{"compound": "ScAl(BO3)2", "space_group": "R-3", "system": "(10-14) surface, ending in O over O and B", "method": "DFT (r2SCAN)", "filled surface states above valence top [eV]": 0.56, "tensile surface stress averaged over directions [N/m]": 1.9}
{"compound": "4H-SiC", "space_group": "P6₃mc, No. 186", "system": "complex of a Cl substitutional on C and a N substitutional on C", "method": "hybrid DFT (HSE06)", "remark": "Cl_C–N_C(+4) may not be converged", "transition level above valence band (+4/+3) [eV]": 1.28, "transition level below conduction band (+4/+3) [eV]": 1.86}